Calculated properties

formula, symmetry, functional, birefringence (λ = 589 nm), optical constant n at 589 nm, calculated optical absorption edge minus bandgap [eV]
triclinic B2S3, P1, "an independent-particle absorption spectrum (r2SCAN, shifted to HSE06's gap)", 0.718, 2.24, 0.02